According to r2SCAN, TiZr$_{2}$MoN$_{4}$ [Pmm2] has a mass per unit volume of 7.250 g/cc, an average nearest-neighbor distance of 2.178 angstrom, a unit cell dimension a of 3.129 angstrom, a lattice parameter b of 4.464 angstrom, a lattice constant c of 6.269 angstrom and a Mo-site bond length averaged over the 6 nearest neighbours of 2.224 angstrom.

At the r2SCAN level, Al$_{3}$GaAs$_{2}$Sb$_{2}$ [P$\bar{4}$m2] shows a mass per unit volume of 4.363 g/cc, an average nearest-neighbor distance of 2.544 angstrom, a unit cell dimension a of 4.192 angstrom, a lattice constant c of 11.78 angstrom and an As-site bond length averaged over the 4 nearest neighbours of 2.500 angstrom.

At the r2SCAN level, Zn$_{4}$BeS$_{4}$Te [R3m] shows a mass per unit volume of 4.321 g/cc, an average nearest-neighbor distance of 2.294 angstrom, a unit cell dimension a of 3.847 angstrom, a lattice constant c of 47.35 angstrom and a Be-site bond length averaged over the 4 nearest neighbours of 2.247 angstrom.

According to r2SCAN, ZrHfCN [Pmn2$_{1}$] has a mass per unit volume of 9.525 g/cc, an average nearest-neighbor distance of 2.333 angstrom, a unit cell dimension a of 3.249 angstrom, a lattice parameter b of 5.634 angstrom, a lattice constant c of 5.632 angstrom and a Zr-site bond length averaged over the 6 nearest neighbours of 2.351 angstrom.